According to DFT (PBEsol), a neutral arsenic-on-antimony antisite defect (site 1 of 3) in GaIn5As3Sb3 [Pm] (supercell size: 24 atoms, reference: pure elements) has a defect formation enthalpy ΔH_f of -0.27 eV.